DFT results

When an O atom (bonded to 1 In and 2 Zn; 3.55 Å from the defect) at interstitial H (charge -1; as a hydroxyl; nearest metals In at 2.5 Å, In at 2.6 Å, Zn at 2.6 Å, Zn at 2.8 Å and In at 2.9 Å) in amorphous mixed oxide of indium, gallium and zinc in the atomic proportions 1:1:2 is calculated with DFT (r2SCAN) (remark: such values missed their lab check; a learned potential made the glass; metals trap two of the electrons, and in HSE06 such forms are almost never as stable as charge +1), the quadrupole coupling C_Q of ¹⁷O is -1.98 MHz and the field-gradient asymmetry η is 0.10.